Simulation summary

compound & system & functional & remark & Gibbs energy of the seventh transition state relative to the separated reactants (Sn-O forms, Si-Sn breaks, O-O breaks and 3 H transfers, 25 °C) [kJ/mol] \\
\hline
Si–Sn oxidation by HO$_{2}$⁻(aq) in SiGeSn modeled as the SiF$_{3}$-SnH$_{3}$ cluster & stepwise oxidative pathway, 1 M etchant, 3 added explicit waters & PBE0-D3(BJ)/SMD//B3LYP-D4 & this method missed its lab check & -24.0 \\